First-principles data

LAK on r2SCAN geometries predicts that a Ga atom (bonded to 4 O; 2.73 Å from the defect) at an O vacancy holding one H (charge +1; as H on metal; the missing O was bonded to 1 In and 2 Ga; nearest metals Ga at 1.6 Å, In at 2.3 Å, Ga at 2.7 Å, Ga at 2.9 Å and Ga at 3.2 Å) in indium gallium oxide (amorphous, 1 In per 5 Ga) (remark: such values missed their lab check; a learned potential made the glass; includes a lasting rearrangement of the glass) has a quadrupole coupling C_Q of ⁷¹Ga of 16.6 MHz.
rev-vdW-DF2 predicts that the reaction CoCl* → Co* + Cl* on Co/Si-terminated CoSi2(110) (remark: this method puts whole depositions too far uphill) has a reaction energy (each species adsorbed separately) of -0.51 eV.
r2SCAN meta-GGA gives In_Hf near the a-HfO2/a-In2O3 interface (a-HfO2 side, 1.3 Å from interface 1, site with 6 O nearest neighbors) (remark: one site in one model; involves a charge at which the stack's own anions bond to each other; not converged with the cell's size; the same calculation in HSE06 missed its lab check) an effective correlation energy U (charge 0) of -0.58 eV.
HSE06 ΔSCF on r2SCAN+rVV10 geometries gives a surface F atom (bonded to Al, and to Al of the adsorbate; 0.1 Å below the adsorbate-free surface's top heavy atom) beside intact adsorbed AlMe2Cl on (0001)-oriented AlN with three-quarters of a monolayer of fluorine atoms, referenced to the topmost aluminum layer (adsorbate coverage of 1.00 per nm²) (remark: its lab check passed, but had no case like this; the slab has an unscreened polarization field; the slab's own field lowers the top's lines by roughly 0.55 eV against the substrate's; at best metastable, as a reacted form is lower; a bond of the surface opens) a core-level F 1s binding energy (from the vacuum level of the adsorbate-free surface, calibrated to one measured line) of 693.49 eV.
r2SCAN meta-GGA predicts that a Zn atom (bonded to 4 O; 2.52 Å from the defect) at an O vacancy (charge +2; the missing O was bonded to 2 In and 2 Zn; nearest metals In at 2.4 Å, Zn at 2.5 Å, Zn at 2.7 Å, In at 2.8 Å and Zn at 2.9 Å) in amorphous In-Zn oxide (In:Zn = 1:2) (remark: such values missed their lab check; a learned potential made the glass; includes a lasting rearrangement of the glass; the sign means little, as η is near 1) has a quadrupole coupling C_Q of ⁶⁷Zn of -27.5 MHz and a field-gradient asymmetry η of 0.99.
RPBE//rev-vdW-DF2 predicts that SiH4* on Cl-precovered Rh(211), 5.6 Cl nm⁻² (simulation cell of 1.07 nm² in the surface plane) (remark: the same calculation in rev-vdW-DF2 missed its lab check on clean surfaces; an adsorbed state may be short-lived; only a state on top of the layer, and a chemisorbed one may have been missed; it may split as it lands) has an adsorption energy (negative if bound) of 0.12 eV.
PBEsol on HSE06 geometries predicts that In on Si's site with added H (charge 0; 3.2 Å into the Si from the interface; nearest its centre are H at 1.0 Å, In at 1.0 Å and Si at 2.3 Å) in a stack of SiO2-on-silicon system with (001) substrate orientation (remark: atoms' shifts narrowly missed their lab check; one small model of the interface) has an initial-state O 1s binding-energy shift caused by the defect (one atom 4.5 Å from the defect's centre) of 0.16 eV, an initial-state Si 2p binding-energy shift caused by the defect (one atom 4.5 Å from the defect's centre, the lower in value of 2 sorts there) of 0.00 eV and an initial-state Si 2p binding-energy shift caused by the defect (one atom 4.5 Å from the defect's centre, the higher in value of 2 sorts there) of 0.07 eV.
r2SCAN+rVV10 predicts that a lone B ad-atom on Zn(0001) has a distance to the nearest Zn atom (at the easiest hop's saddle) of 1.96 Å, a height above the clean surface's outermost atom (at the easiest hop's saddle) of 0.86 Å, a Bader charge (at the easiest hop's saddle) of -0.52 e and a magnitude of its Hirshfeld spin moment (at the easiest hop's saddle) of 0.00 μB.
r2SCAN meta-GGA gives the N-S pair (N_O–S_O) in beta-Ga2O3 (C2/m, no. 12) (charge state +3, at the O site coordinated by 3 Ga at 1.84–1.94 Å) (remark: such values missed their lab check) an initial-state O 1s binding-energy shift from the perfect crystal (one atom 2.0 Å from the defect's centre) of 2.81 eV, an initial-state O 1s binding-energy shift from the perfect crystal (one atom 2.7 Å from the defect's centre) of 1.13 eV, an initial-state O 1s binding-energy shift from the perfect crystal (one atom 3.3 Å from the defect's centre) of 1.05 eV, an initial-state O 1s binding-energy shift from the perfect crystal (one atom 3.4 Å from the defect's centre) of 1.34 eV, an initial-state O 1s binding-energy shift from the perfect crystal (one atom 3.6 Å from the defect's centre) of 1.59 eV and an initial-state O 1s binding-energy shift from the perfect crystal (one atom 3.8 Å from the defect's centre) of 0.97 eV.
r2SCAN ΔSCF on r2SCAN+rVV10 geometries gives an O atom (in O3Ru; bonded to Ru) of the adsorbed product of the step RuO4 → RuO3* + O* on bare Ir(111) (coverage 0.98 per nm²) (remark: not checked against measurements; the product may have lower forms) a core-level O 1s binding-energy shift (relative to O bonded to Ru in gaseous RuO4, after adding the adsorbate-free surface's work function) of -4.47 eV, an initial-state part of the O 1s shift (relative to O bonded to Ru in gaseous RuO4, after adding the adsorbate-free surface's work function) of -0.94 eV and a final-state (screening) part of the O 1s shift (relative to O bonded to Ru in gaseous RuO4, after adding the adsorbate-free surface's work function) of -3.53 eV.
r2SCAN+rVV10 gives the band of the Si-O stretch of O bonded to three Al and Si (mixed with the symmetric Al-O stretch of O bonded to three Al and Si; one mode per cell) at the reacting site after the step SiMe2(NMe2)2 → SiMe2(NMe2)* + NMe2* on bare α-Al2O3(0001) (1.4 nm² cell) (remark: not checked against measurements; other bonds also changed, which the equation doesn't show; the product may have lower forms) an infrared intensity (per cell, field normal to the surface) of 85 km/mol.
r2SCAN meta-GGA gives the Ge-vacancy pair (Ge_Y–Va_O) in cubic Y2O3 (Ia-3, no. 206) (charge state -1, at the Y site coordinated by 6 O at 2.25–2.33 Å) (remark: such values missed their lab check, which had only other elements) an initial-state Y 3d binding-energy shift from the perfect crystal (one atom 4.2 Å from the defect's centre) of -0.51 eV and an initial-state Y 3d binding-energy shift from the perfect crystal (one atom 5.1 Å from the defect's centre) of -0.46 eV.